DFT results

Calculations on a RuAl(110)/FE-Hf$_{0.5}$Zr$_{0.5}$O$_{2}$(001) (Pca2_1)/RuAl(110) junction at zero bias (short circuit) (8 cation planes thick, ordered alloy, CsCl-type RuAl strained to fit the film, abrupt single-domain model, polarization counted from cubic fluorite, with 1/2 N added for each outermost cation at its top interface, polarized toward the top interface) with PBEsol with a finer k-mesh on r²SCAN+rVV10 geometries (remark: not checked against measurements; includes any change in the interface's reconstruction) yield a nitrogen addition energy measured from the stoichiometric interface, with an uncorrected N$_{2}$ reference at 0 K of -1.38 eV per N added.